First-principles data

Within r²SCAN, Li on Ga's site next to a vacancy of N in wurtzite GaN [P63mc] (charge -1, atom: N with 3 Ga at 1.88 to 1.90 Å and 1 Li at 1.95 Å, 2.0 Å from the defect) (remark: the vacancy's electrons may be shared out unevenly) is found to have a ground-state q<sub>Bader</sub>(N) of -1.67 e and a Bader charge difference Δq of N (defective minus pristine crystal) of -0.06 e.